Formula & Symmetry & Method & Static k value & measured \\
\hline
rhombohedral perovskite KNbO3 & - & r²SCAN & 33.7 & KNbO3 (perovskite, Amm2): static permittivity = 700 (298 K) \\
triclinic Fe5NbO10 (iron niobium oxide) & P-1, triclinic & r2SCAN+U, with HSE06's ε∞ & 35.3 & - \\